DFT results

At the r²SCAN+rVV10 level, a-Se35Si29As27Ge9 (remark: a learned potential made the glass; this method failed its lab check; its conductivities tend to be low) shows a Allen-Feldman thermal conductivity (100 K) of 0.157 W/(m K), a Allen-Feldman thermal conductivity (150 K) of 0.171 W/(m K), a Allen-Feldman thermal conductivity (200 K) of 0.178 W/(m K), a Allen-Feldman thermal conductivity (250 K) of 0.181 W/(m K), a Allen-Feldman thermal conductivity (400 K) of 0.186 W/(m K) and a Allen-Feldman thermal conductivity (500 K) of 0.188 W/(m K).
According to DFT-r2SCAN, a-Zn0.54In0.46O1.23 (remark: a learned potential made the glass) has a static dielectric constant of 14.064.
At the DFT-r2SCAN level, amorphous Fe63Ni23Nb14 alloy (remark: a learned potential made the glass; some cells are partly ordered) shows a density of 8.15 g/cm³.
At the DFT-r2SCAN level, amorphous Co60B28C6W6 alloy (remark: a learned potential made the glass; this method failed its lab check) shows a vibrational thermal conductivity at 300 K of 0.79 W/(m K).